Simulation summary

ordered Mg0.4Cd0.4Zn0.2S (Cm, monoclinic)
functional: GGA-PBEsol
enthalpy of formation: -1.0 eV atom⁻¹

Rb2HOCl (P2_1/m, monoclinic)
functional: HSE
enthalpy of formation: -1.6 eV atom⁻¹